- Mo [Im-3m], Hf on Mo's site at the 1/2⟨111⟩ edge dislocation, Burgers vector 1/2⟨111⟩, line along ⟨112⟩, glide plane (110), one defect per 7.7 Å of line: RPBE on PBEsol geometries (remark: the same calculation in r2SCAN missed its lab check in other metals) binding energy to the dislocation (positive = attractive) 0.79 eV